Calculated properties

When AuInSn (space group P2/m, no. 10) is calculated with PBEsol, the density is 10.54 g/cm³, the mean nearest-neighbour (NN) spacing is 2.931 Å, the a is 6.491 Å, the b-axis lattice constant is 3.095 Å, the c-axis lattice parameter is 6.981 Å and the angle between the a and c axes of the conventional cell is 104.7 °. When Zn6S3TeSe2 (space group C2, no. 5) is calculated with r²SCAN, the density is 4.871 g/cm³, the mean nearest-neighbour (NN) spacing is 2.394 Å, the a is 12.52 Å, the b-axis lattice constant is 5.602 Å, the c-axis lattice parameter is 7.927 Å and the angle between the a and c axes of the conventional cell is 108.4 °. When NaLiZnS2 (space group P3m1) is calculated with r²SCAN, the density is 2.922 g/cm³, the mean nearest-neighbour (NN) spacing is 2.438 Å, the a is 3.941 Å, the c-axis lattice parameter is 6.737 Å and the average distance from the S site to the atoms in its nearest-neighbour shell is 2.371 Å. As measured, NaLiZnS2 (P-3m1) has a density of 2.885 g/cm³ (calculated from X-ray cell). We ran r²SCAN on Pd4AuGaP (space group P4/mmm) and found that its density is 11.26 g/cm³, its mean nearest-neighbour (NN) spacing is 2.526 Å, its a is 3.936 Å, its c-axis lattice parameter is 6.885 Å and its avg. NN distance at the Au site (12 neighbors) is 2.812 Å. We ran r²SCAN on ordered CaS0.5Te0.5 (space group R-3m, no. 166) and found that its density is 3.603 g/cm³, its mean nearest-neighbour (NN) spacing is 2.976 Å, its a is 4.263 Å, its c-axis lattice parameter is 21.07 Å and its avg. NN distance at the Ca site (6 neighbors) is 3.027 Å. When Cs2SnI3Br (space group I4mm, no. 107) is calculated with r²SCAN, the density is 3.867 g/cm³, the mean nearest-neighbour (NN) spacing is 3.227 Å, the a is 6.219 Å, the c-axis lattice parameter is 18.77 Å and the average distance from the I site to the atoms in its nearest-neighbour shell is 3.140 Å. When HgIn2Se4 (space group P-42m, no. 111) is calculated with HSE06, the density is 5.989 g/cm³, the mean nearest-neighbour (NN) spacing is 2.619 Å, the a is 5.840 Å, the c-axis lattice parameter is 6.065 Å and the avg. NN distance at the In site (4 neighbors) is 2.609 Å. In the lab, HgIn2Se4 (defect chalcopyrite, I-4) shows a density of 6.3 g/cm³. When K2Li2SnTe4 (space group C222, no. 21) is calculated with r²SCAN, the density is 3.779 g/cm³, the mean nearest-neighbour (NN) spacing is 2.980 Å, the a is 6.547 Å, the b-axis lattice constant is 14.76 Å, the c-axis lattice parameter is 6.559 Å and the avg. NN distance at the Sn site (4 neighbors) is 2.754 Å.